Simulation summary

Q: What does TASK on r2SCAN geometries give for SnO2 (P42/mnm) with Mo on 4.17% of the Sn sites (1.1×10²¹ cm⁻³) (periodic array of neutral dopants, at the undoped r2SCAN lattice, no spin-orbit coupling) (remark: not checked against measurements)?
A: The fraction of the conduction band edge state on molybdenum is 0.7 % and the minority-spin CBM minus majority-spin CBM is 0.025 eV.

Q: What does DFT (r2SCAN) give for Ia-3 In<sub>2</sub>O<sub>3</sub> containing 1.9×10²¹ Mo atoms/cm³ in place of 6.25% of the In atoms (neutral dopants periodically arranged on sites of symmetry -3 with 6-fold oxygen coordination, undoped lattice constants from r2SCAN, SOC omitted) (remark: not checked against measurements; another form is close in energy, and other methods may prefer it; dopant states pin the Fermi level, so the carrier count is an estimate)?
A: The fraction of the conduction band edge state on molybdenum is 5.6 % and the minority-spin CBM minus majority-spin CBM is 0.092 eV.

Q: What does TASK on r2SCAN geometries give for Mo-substituted ZnO (P63mc, Zn-site dopant fraction 6.25%, dopant concentration 2.6×10²¹ cm⁻³) (periodic charge-neutral doping, pristine r2SCAN lattice constants, SOC not included) (remark: not checked against measurements; dopant states pin the Fermi level, so the carrier count is an estimate)?
A: The fraction of the conduction band edge state on molybdenum is 2.9 % and the minority-spin CBM minus majority-spin CBM is 0.216 eV.